Calculated properties

r2SCAN run on Ti5Si3 (space group P63/mcm), S migration by the interstitial mechanism, at the highest saddle for diffusion in three dimensions, S next to 2 Si and 5 Ti, host Si displaced off the lattice sites finished: lower S vibrational frequency ħω normal to the jump path in a rigid host lattice = 41 meV, energy ħω of the higher of the two S modes transverse to the diffusion path (frozen lattice) = 60 meV
r2SCAN run on rhodium silicide (RhSi) (space group #62), migration of the S interstitial, on the way S takes a site of Si and pushes that atom out, at the highest saddle for diffusion along [010], S next to 3 Si and 4 Rh, host Si displaced off the lattice sites finished: lower S vibrational frequency ħω normal to the jump path in a rigid host lattice = 33 meV, energy ħω of the higher of the two S modes transverse to the diffusion path (frozen lattice) = 47 meV